Computed values

Formula, Space group, System, Theory, Remark, Result
InCr, Fd3̄m, -, HISS, -, mean density of states in a window of roughly ±0.2 eV centred on EF 0.295 states/eV per atom; highest spin moment of any atom 4.369 μ_B
NiCo₅, Cmmm, under uniaxial strain of -0.8% in the [100] direction, LDA, -, mean density of states in a window of roughly ±0.2 eV centred on EF 1.189 states/eV per atom; electron spin polarization in an energy window around EF -72.01 %; highest spin moment of any atom 1.609 μ_B
Cu4NiAl5, P4/mmm, -, AM05, -, mean density of states in a window of roughly ±0.2 eV centred on EF 0.232 states/eV per atom
YB₂C, Pmma, -, PBEsol, -, mean density of states in a window of roughly ±0.2 eV centred on EF 0.243 states/eV per atom
Ni5GeSi, P4/mmm, -1% biaxial strain in the (110) plane, PBEsol, -, mean density of states in a window of roughly ±0.2 eV centred on EF 0.249 states/eV per atom; strain energy per atom 2.475 meV atom⁻¹; average in-plane stress (σxx + σyy)/2 (tensile > 0) -3.406 GPa
BiIn₄S₃, I4/mmm, external pressure of 3 GPa, HSE06, -, mean density of states in a window of roughly ±0.2 eV centred on EF 0.299 states/eV per atom
LuAuSi, P-6m2, -, vdW-DF-cx, -, mean density of states in a window of roughly ±0.2 eV centred on EF 0.261 states/eV per atom
Cr₂U, Fd3̄m, -, PBEsol, -, mean density of states in a window of roughly ±0.2 eV centred on EF 1.619 states/eV per atom
SnGaPt₂Ca, P4/nmm, -, SCAN, -, mean density of states in a window of roughly ±0.2 eV centred on EF 0.524 states/eV per atom
Ba2PtNiO6, Fm-3m, -, WC, -, mean density of states in a window of roughly ±0.2 eV centred on EF 0.715 states/eV per atom; electron spin polarization in an energy window around EF -76.13 %; highest spin moment of any atom 1.658 μ_B
Hf₂Ge, I4/mcm, "uniaxially strained by +1.5% along [001], zero transverse strain", HSE06, doubtful, mean density of states in a window of roughly ±0.2 eV centred on EF 0.362 states/eV per atom
BaWPO6, P312, -, PBEsol, -, mean density of states in a window of roughly ±0.2 eV centred on EF 0.317 states/eV per atom; GH 46.64 GPa; Young's modulus (Voigt–Reuss–Hill average) 123.3 GPa; C11 263.0 GPa; C12 140.0 GPa; C13 54.08 GPa
Ti₂HfAlN₄, P2/m, in the ScHfTi₂N₄ lattice, PBEsol, -, mean density of states in a window of roughly ±0.2 eV centred on EF 0.408 states/eV per atom
Mo₂Al₃Nb₄, P3̄m1, -, HSE06, -, mean density of states in a window of roughly ±0.2 eV centred on EF 0.585 states/eV per atom; C11 246.2 GPa; C12 174.0 GPa; C13 117.9 GPa; C33 333.2 GPa; C44 38.62 GPa
rhombohedral NiLaO₃, -, ε_biax = +3% in the (0001) plane, rVV10, -, mean density of states in a window of roughly ±0.2 eV centred on EF 0.387 states/eV per atom
Zn₂Pt₂Sm, P4/mmm, ε_biax = +0.8% in the (110) plane, PBEsol+U+SOC, -, mean density of states in a window of roughly ±0.2 eV centred on EF 0.864 states/eV per atom
Au3AgIn2, P3m1, -, optB88-vdW, -, mean density of states in a window of roughly ±0.2 eV centred on EF 0.317 states/eV per atom
AuNdO2, R-3m, -, PBEsol+SOC, -, mean density of states in a window of roughly ±0.2 eV centred on EF 1.401 states/eV per atom; highest spin moment of any atom 2.705 μ_B; maximum on-site orbital magnetic moment (absolute value) 1.529 μ_B
MnCrW₂, Fm3̄m, -, PBEsol, -, mean density of states in a window of roughly ±0.2 eV centred on EF 0.841 states/eV per atom; Fermi-surface average of vF 3.247 10⁵ m/s; C12 217.0 GPa; C44 121.4 GPa
Zr₅S₄, I4/m, -, GFN1-xTB (tight binding), -, mean density of states in a window of roughly ±0.2 eV centred on EF 2.273 states/eV per atom
VN2S6, R3, -, LDA, -, mean density of states in a window of roughly ±0.2 eV centred on EF 0.419 states/eV per atom
TaSrO₃, I4/mcm, under uniaxial strain of +0.5% in the [110] direction, PBEsol, -, "mean density of states in a window of roughly ±0.2 eV centred on EF 0.242 states/eV per atom; strain energy per atom 0.265 meV atom⁻¹; uniaxial stress (+ tensile, − compressive) 1.587 GPa"
MgLaCa, I4mm, -, WC, -, mean density of states in a window of roughly ±0.2 eV centred on EF 1.120 states/eV per atom; Fermi-surface average of vF 2.459 10⁵ m/s
PdPt₅Ti₄, P4/mmm, -, PBEsol, -, mean density of states in a window of roughly ±0.2 eV centred on EF 1.054 states/eV per atom; GH 88.29 GPa; Young's modulus (Voigt–Reuss–Hill average) 233.8 GPa; C11 350.5 GPa; C12 129.2 GPa; C13 169.8 GPa
FeMnPtAu5, Pmm2, -, SOGGA, -, mean density of states in a window of roughly ±0.2 eV centred on EF 0.670 states/eV per atom; electron spin polarization in an energy window around EF -55.62 %; highest spin moment of any atom 3.744 μ_B
Zn₃FeLu₄, P4/mmm, -, HSE06, -, mean density of states in a window of roughly ±0.2 eV centred on EF 0.528 states/eV per atom
Au₆CuPd, I4/mmm, -, r2SCAN, -, mean density of states in a window of roughly ±0.2 eV centred on EF 0.321 states/eV per atom
V₂Ti₂Si₂C, Cm, external pressure of 12 GPa, r2SCAN, -, mean density of states in a window of roughly ±0.2 eV centred on EF 0.583 states/eV per atom
Mn2CoMg, F-43m, -, r2SCAN, not the ground state, mean density of states in a window of roughly ±0.2 eV centred on EF 1.094 states/eV per atom; Fermi-surface average of vF 2.341 10⁵ m/s; electron spin polarization in an energy window around EF -65.93 %; highest spin moment of any atom 3.646 μ_B
ZnCoTi₂, P4/mmm, -, r2SCAN, -, mean density of states in a window of roughly ±0.2 eV centred on EF 0.872 states/eV per atom; Fermi-surface average of vF 2.662 10⁵ m/s
Ru₃Ge, Pm3̄m, -, rVV10, -, mean density of states in a window of roughly ±0.2 eV centred on EF 1.599 states/eV per atom; Fermi-surface average of vF 2.424 10⁵ m/s; electron spin polarization in an energy window around EF -5.05 %; highest spin moment of any atom 0.561 μ_B
fluorite-type CoSi2, Fm-3m, -, PBEsol+SOC, -, mean density of states in a window of roughly ±0.2 eV centred on EF 0.340 states/eV per atom; Fermi-surface average of vF 7.518 10⁵ m/s